{"compound": "beta-Ga2O3", "space_group": "C2/m", "system": "F on O's site next to Hf on Ga's site", "method": "PBE0", "remark": "F_O–Hf_Ga(0) has rearranged away from the named sites; at or just beyond a band edge in HSE06", "(+2/0) charge transition level above the VBM [eV]": 4.61, "(+2/0) charge transition level below the CBM [eV]": 0.29}
{"compound": "rock-salt MgSe", "space_group": "Fm-3m", "system": "Se vacancy", "method": "r2SCAN with HSE06 band edges", "remark": "further charges may be stable", "(+2/+1) charge transition level above the VBM [eV]": 1.88, "(+2/+1) charge transition level below the CBM [eV]": 0.78, "(+1/0) charge transition level above the VBM [eV]": 2.20, "(+1/0) charge transition level below the CBM [eV]": 0.46}